Calculated properties

According to r²SCAN molecular dynamics, the recoil ejection of SiF from the surface of β-Si3N4(0001) with 6.0 NH2 and 6.0 NH per nm², then modified (NH2 replaced by F: 0.7 per nm²) (COM kick to SiF along the outward normal, E<sub>recoil</sub> = 21.81 eV, 3 Si-N bonds to slab, group's Si at depth 2.32 Å from topmost atom, A<sub>cell</sub> = 1.50 nm², T = 0 K, one run) has a Δz(SiF, t = 62.81 fs) of 3.53 Å, a Δz(SiF, t = 82.31 fs) of 4.01 Å, a Δz(SiF, t = 110.78 fs) of 4.50 Å and a Δz(SiF, t = 145.65 fs) of 5.00 Å.